Computed values

When the reaction O-H* + GaCl3 → O-GaCl2* + HCl at a full inhibitor layer of (dimethylamino)trimethylsilane (bound by SiMe3(NMe2) + H* → SiC3H9* + C2H7N; 2.8 per nm²) on a-SiO<sub>2</sub> slab with 4.1 surface OH per nm² (simulation cell cross-section 1.45 nm²) is calculated with rev-vdW-DF2//r2SCAN+rVV10 (remark: not checked against measurements; includes a rearrangement of the surface; one patch of a glass that a learned potential made; the slab has a lower form), the apparent activation energy relative to the separated reactants is 0.44 eV, the activation barrier from the adsorbed state is 0.98 eV, the shift of the transition-state energy by the inhibitor, inhibited less uninhibited surface, each at its best site is 0.79 eV, the ΔE<sub>rxn</sub> (separated reactants → adsorbed products) is 0.32 eV and the reaction energy including product desorption, relative to the separated reactants is 0.11 eV.